Computed values

Within r2SCAN, tetragonal Ru<sub>3</sub>V<sub>2</sub>Y (space group #123) (on the lattice of YNb2Ru3) is found to have a mean distance to the closest neighbouring atom of 2.703 Å and a V-site bond length averaged over the 8 nearest neighbours of 2.658 Å.